DFT results

LiCrSe₂, thin (112̄0)-oriented layer, around 7 Å thick, {110} surface in the parent cubic setting, substitutional K on the outermost Li sites by r2SCAN => work function 3.16 eV
Ta₂AuAl (P4/mmm), (110)-oriented surface, d_slab = 6.0 Å by r2SCAN+rVV10 => work function 4.13 eV
AuCu₃Al₂ (I4₁/amd), (001)-oriented surface, d_slab = 11.5 Å by r2SCAN+rVV10 => work function 4.65 eV
ScCoGe (P6̄2m), (101̄0)-oriented surface, d_slab = 5.5 Å by r2SCAN (remark: doubtful: the cells may be in different spin or electronic states, so their differences needn't come from the stated change) => work function 3.59 eV
Ta₇Mo, thin (100)-oriented layer, t_film ≈ 9 Å, surface ∥ parent {110}_cubic by SG4 => work function 4.70 eV
Ir₃Sn₄, thin (101̄1)-oriented layer, approximately 7 Å thick by BEEF-vdW => work function 4.51 eV
Y₄Ru₃Ni, thin (100)-oriented layer, t_film ≈ 7 Å, surface ∥ parent {110}_cubic by PBEsol => work function 3.84 eV
Rh₂Sn₃ (P6₃/mmc), (112̄0)-oriented surface, d_slab = 6.3 Å by PBEsol => work function 4.60 eV
Ta₅Se₂ (I4/mmm), free-standing 2D crystal, 2-layer slab by rev-vdW-DF2 => work function 4.05 eV
Cu₅Sb, thin (010)-oriented layer, ca. 8 Å thick, outermost antimony exchanged for bismuth by PBEsol => work function 4.23 eV
Ti4C (R-3m), (10-11) surface, 7.7 Å film by r2SCAN+D3(BJ)-ATM => work function 3.18 eV
Sc₄IrCoNi₂ (R3̄m), (112̄0)-oriented surface, d_slab = 4.4 Å by r2SCAN+rVV10 => work function 3.50 eV
V3WRu2, (010) film, about 13 Å thick ({110} on the underlying cubic axes), with Mn for the outermost Ru by HSEsol => work function 4.98 eV
WPt5Zn4 (P4/mmm), (110) surface, 7.9 Å film by PBEsol => work function 4.89 eV
Zr₄NiGa (I422), (100)-oriented surface, d_slab = 6.7 Å by r2SCAN+rVV10 => work function 3.23 eV
InGeTe3, P substituting for Te in a sheet, 16.7% P by PBEsol (remark: doubtful) => work function 5.21 eV
Hf4C3 (R-3m), (11-20) surface, 6.5 Å film by LDA => work function 3.03 eV
Cu3Au-type Pt₃In, (111)-oriented surface, d_slab = 9.2 Å by HSE06 => work function 4.88 eV
Mn3CoSi (P213), (001) surface, 6.0 Å film by HSE06 (remark: doubtful) => work function 3.85 eV
Mg₄RhNi (I422), (100)-oriented surface, d_slab = 6.2 Å by r2SCAN => work function 3.46 eV
Mg₂AuAg (Fm3̄m), (110)-oriented surface, d_slab = 11.5 Å by HSE06 => work function 4.09 eV
AgCu2 (I4/mmm), (110) surface, 9.6 Å film by HSE06 => work function 4.14 eV
LaYBC2 (I4mm), (100) surface, 9.4 Å film by r2SCAN+SOC (remark: doubtful: the cell's symmetry or starting geometry may have kept it from a lower structure) => work function 3.67 eV
MgNiSn₂ (Cmmm), (100)-oriented surface, d_slab = 6.9 Å by PBEsol => work function 4.25 eV